r2SCAN meta-GGA run on SrCaCl₂Br₂ (P1̄, no. 2) finished: avg. distance from Ca to its 7 NNs = 2.940 Å